Simulation summary

When Cd3BeSe4 (I-42m, tetragonal) is calculated with the study of doping limits (r²SCAN, against HSE06's band edges), the p-type doping limit above the VBM is -0.21 eV and the n-type doping limit (E_CBM − EF) is -0.49 eV.
We ran HSE06 hybrid DFT on Ag3SbO4 (P4122, tetragonal) and found that its E_f is -0.64 eV/atom.
When sodium bromide (P63/mmc, hexagonal) is calculated with r2SCAN meta-GGA, the compression modulus is 17 GPa. Experimentally, NaBr (rock salt, Fm-3m) has a bulk modulus of 20.7 GPa (300 K, adiabatic, from single-crystal constants, ultrasonic pulse).
We ran the study of a defect (r²SCAN+rVV10, against HSE06's band edges, with one trapped carrier's self-interaction removed) on an interstitial Cl atom in ZnInAsSe (R3m, rhombohedral) and found that its defect formation energy for a midgap Fermi level, minimized over the allowed atomic chemical potentials is 2.22 eV and its formation energy of the interstitial with the Fermi level at midgap, referenced to the pure element is 0.51 eV.
We ran optB86b-vdW on (NO2)8TaSb7F48 (Immm, orthorhombic) and found that its density ρ is 3.48 g/cm³ and its formation energy with respect to competing phases is -8 meV per atom.
We ran r²SCAN+rVV10 on CuHg2InSe4 (I-42m) and found that its shear modulus is 17 GPa and its Young modulus is 46 GPa.
We ran r2SCAN meta-GGA on FeAlSi (I4mm, tetragonal) and found that its mean E_vac for a set of vacancies is 0.62 eV.
We ran RPBE on HfRhSi (Pnma, orthorhombic) (remark: −1.34 eV and −1.57 eV on other faces) and found that its energy of adsorption of CO (GGA-RPBE) is -1.702 eV.
When ZrSiPo (P4/nmm, tetragonal) is calculated with r2SCAN meta-GGA, the mean atomic volume is 24.8 A^3/atom.
When Ca8Pt7SiF48 (R-3, rhombohedral) is calculated with r²SCAN0, the density ρ is 4.65 g/cm³ and the formation energy with respect to competing phases is 1 meV per atom.
When Co2ZnB (C2/m, monoclinic) is calculated with r²SCAN+rVV10, the elongation of the Wulff polyhedron is 1.04, the flatness of the equilibrium crystal shape is 1.11, the largest {hkl} Wulff area fraction is 21 %, the weighted surface energy of the Wulff shape is 2.404 J m-2 and the E_f of a 5 nm nanoparticle is 0.053 eV/atom.
When Zr2Ni12P7 (P-6) is calculated with r2SCAN meta-GGA, the density ρ is 7.42 g/cm³, the formation energy with respect to competing phases is 1 meV per atom, the cohesive energy Ec is 5.11 eV/atom and the density of states at the Fermi level is 0.35 per eV per atom.
We ran DD-RSH-CAM with spin-orbit coupling on Cs2TiTe3O12 (R-3m, rhombohedral) and found that its theoretical E_gap is 4.86 eV.
We ran r2SCAN meta-GGA on Cu72AuSi23 (P-6m2, hexagonal) and found that its net spin moment is 0.00 μ_B/atom.
When the (100) face of Y2Ta3Ge4 (P21/c, monoclinic) is calculated with the study of adsorption in HSE06 (starting from r²SCAN's structures), the hybrid-DFT (HSE06) adsorption energy for *H is -0.84 eV, the energy of adsorption of OH from the Heyd–Scuseria–Ernzerhof (HSE06) functional is -1.615 eV and the HSE06-calculated ΔE_H* − ΔE_OH* is 0.78 eV.
We ran r2SCAN meta-GGA on Sm3AgN (Pm-3m, cubic) and found that its E_f is -0.75 eV/atom.
When Ruddlesden-Popper Ca4Ti3O10 is calculated with HSE06 hybrid DFT, the theoretical E_gap is 4.06 eV.
We ran r2SCAN meta-GGA on interstitial He in Zr6In2N (Fm-3m) (remark: in a cell of 18 atoms) and found that its interstitial helium binding energy is -2.53 eV and its relaxation volume of one He interstitial is 7.5 Å³.
When La5RhSb2 (Pnma, orthorhombic) is calculated with r²SCAN+rVV10, the mean atomic volume is 30.9 A^3/atom.
We ran r2SCAN meta-GGA on the (31-3) face of Ga3AlN4 (Cm, monoclinic) and found that its surface formation energy is 2.09 J m-2.
When Ti2TaTl (P4/mmm, tetragonal) is calculated with r2SCAN meta-GGA, the highest magnetic moment on any atom is 0.53 μB, the magnetisation μ0M is 0.00 T, the absolute DOS spin polarization at EF is 0.00 % and the magnetic energy difference ΔE = E_other − EFM (lowest-energy other order) is -5 meV per magnetic atom.
When trirutile Cr2TeO6 is calculated with r2SCAN meta-GGA, the net spin moment is 0.00 μ_B/atom.
When La2Pd12Si7 (P-3, trigonal) is calculated with r2SCAN meta-GGA, the net spin moment is 0.00 μ_B/atom.
We ran r2SCAN meta-GGA on the (100) face of InNbO3 (P1, triclinic) and found that its surface formation energy is 0.64 J m-2.